We ran PBEsol ΔSCF on r²SCAN+rVV10 geometries on a surface Ru atom (bonded to 6 Al and 4 Ru, and to I of the adsorbate; level with the adsorbate-free surface's top heavy atom; one of 4 alike) beside intact adsorbed TiI4 on bare, unpassivated (110) RuAl (adsorbed at an areal density of 1.00/nm²) (remark: its lab check passed, but had no case like this; partly dissociated, with a bond stretched by over 18%; its calibration, in a metal, may not carry over; at best metastable, as a reacted form is lower) and found that its BE(Ru 3d5/2) relative to the Fermi edge with single-line experimental calibration is 278.71 eV.

When a Ru atom (in HO4Ru; bonded to 4 O) of reacted RuO4 (turned into HO4Ru (with H from the slab, on Ru)) on 1 ML H(fcc)/Ru(0001) (adsorbed at an areal density of 0.99/nm²) is calculated with RPBE ΔSCF on r²SCAN+rVV10 geometries (remark: its lab check passed, but had no case like this; other products may be lower; less sure for a transition metal in a compound), the BE(Ru 3d5/2) relative to the Fermi edge with single-line experimental calibration is 282.52 eV and the ΔBE(Ru 3d5/2) vs. the substrate peak is 2.53 eV.